When CH3CHCH3 adsorbed on Si-terminated tetragonal WSi2(112) is calculated with RPBE//rev-vdW-DF2 (remark: the same calculation in rev-vdW-DF2 missed its lab check), the energy of formation from CH$_4$(g) and H$_2$(g) is 1.62 eV.
We ran r2SCAN on antipolar orthorhombic (Pbca) Hf0.5Zr0.5O2 with Si on 6.25% of the cation sites (clamped to the polar phase's (001) plane at -3% biaxial strain, in its own lowest orientation, one quasi-random Hf15Zr15Si2O64 cell) (remark: not checked against measurements) and found that its shortest axis of the pseudocubic unit cell is 4.883 Å, its median of the three pseudocubic lattice parameters is 5.160 Å and its longest pseudocubic axis is 5.232 Å.
We ran HSE06 on r2SCAN geometries on an O atom (bonded to 1 In, 1 Ga and 2 Zn; to 1 Ga and 2 Zn without the defect; 3.64 Å from the defect) at an O vacancy (charge 0; the missing O was bonded to 2 In and 2 Zn; nearest metals In at 1.6 Å, In at 1.9 Å, Zn at 2.4 Å, Zn at 3.1 Å and Ga at 3.6 Å) in amorphous InGaZnO$_4$ with a low mass density of 5.53 g cm⁻³ (remark: such values missed their lab check; a learned potential made the glass; the sign means little, as η is near 1) and found that its C_Q (e²qQ/h) of ¹⁷O is -3.58 MHz.
When the reaction Si2H6* + Cl* → SiH3SiH2* + HCl* on Si-terminated ZrSi2(021) (axes c < a < b) is calculated with optB88-vdW//rev-vdW-DF2 (remark: the same calculation in rev-vdW-DF2 missed its lab check; a pose with a barely broken bond is lower), the transition-state energy relative to the separately adsorbed reactants is 1.68 eV.
When GaAs (F-43m) (in compression along [100], other stresses relaxed) is calculated with r2SCAN, the Ga-As bond length (most elongated or least shortened bond) under a compressive strain of 22% is 2.450 Å, the Ga-As bond length (most elongated or least shortened bond) under a compressive strain of 24% is 2.455 Å, the Ga-As bond length (most elongated or least shortened bond) under a compressive strain of 26% is 2.460 Å and the Ga-As bond length (most elongated or least shortened bond) under a compressive strain of 28% is 2.467 Å.
We ran CCSD(T)//ωB97X-D3(BJ) on the gas-phase ion-pair formation e⁻ + ZnMe(nPr) → Zn(nPr)⁺ + CH3⁻ + e⁻ (remark: not checked against measurements) and found that its E$_{th}$ (thermochemical, 0 K) is 9.93 eV.
When a Cl atom (in Cl2HSi; bonded to Si) of reacted SiHCl3 (split into Cl2HSi (on Ni and Si) and Cl (on Si)) on clean NiSi(010) surface (indexed in Pnma with b as the shortest axis) (adsorbate coverage of 0.89 per nm²) is calculated with RPBE ΔSCF on r2SCAN+rVV10 geometries (remark: not checked against measurements; the thin slab distorts; the surface is metastable, as it has a lower form; other products may be lower), the Cl 2p3/2 binding energy shift relative to Cl bonded to Si in gas-phase SiHCl$_3$ (work function of the adsorbate-free surface added) is -2.48 eV.
When the gas-phase reaction AlCl2(NHEt) → AlCl2 + NHEt is calculated with ωB97M(2)//PBE0-D3(BJ) (remark: not checked against measurements), the BDE at 298 K is 420.9 kJ mol⁻¹.
We ran r2SCAN + Kubo-Greenwood on PBEsol geometries on site-exchange disorder in Al$_4$Ca (I4/mmm, #139) (direction-averaged, atomic motion neglected, long-range order 0.00, ordered limit 1, random limit 0) (remark: not checked against measurements; the lattice partly rebuilt itself on relaxing; a cell changed shape, which a film might not allow) and found that its residual resistivity ρ$_0$ is 92.1 micro-ohm cm.
We ran rev-vdW-DF2//r2SCAN+rVV10 on the reaction SiH2Cl2(g) → SiH2Cl* + Cl* (dissociative adsorption; the two halves go to facing atoms of two dimer rows) at whichever two nearby dimer atoms give the lowest path (bare Ge and bare Ge) on clean Si(001)-(2×1) whose top two atomic layers are Ge (slab model with a 2.36 nm² lateral cell) (remark: not checked against measurements) and found that its adsorption energy of the reactant before it reacts (negative values mean binding) is -0.41 eV and its ΔE$_{rxn}$ from the separated reactants to the product is -0.90 eV.
When polar orthorhombic (Pca21) ZrO$_2$ ((011)-oriented film, +1% biaxial strain) is calculated with PBEsol (remark: not checked against measurements), the unit-cell dimension a is 5.309 Å, the b is 5.051 Å and the cell length c is 5.078 Å.
We ran harmonic transition-state theory on optB88-vdW//rev-vdW-DF2 on the reaction Ru(EtCp)2* → Ru(cyclo[C(CHCH3)CHCHCHCH])(EtCp)* + H* on Ru(10-11) (remark: the same calculation in rev-vdW-DF2 missed its lab check on barriers) and found that its base-10 logarithm of the forward reaction rate constant in s⁻¹ at 200 °C is 8.8, its base-10 logarithm of the forward reaction rate constant in s⁻¹ at 300 °C is 9.5, its base-10 logarithm of the forward reaction rate constant in s⁻¹ at 400 °C is 10.0, its log10 of the reverse rate coefficient in s⁻¹ per surface site at 300 °C, for unit coverages of the reacting species is -15.0 and its common logarithm of the reaction probability per molecule striking the surface from the gas at 300 °C is 0.0.